DFT results

ordered Sn0.5Ge0.25Si0.25 (P3m1) (ε_biax = +0.75% in the (11-20) plane) was studied in LDA, where its density of states within about 0.2 eV of the Fermi level equals 0.252 states/eV per atom and its mean Fermi velocity equals 4.510 10⁵ m/s.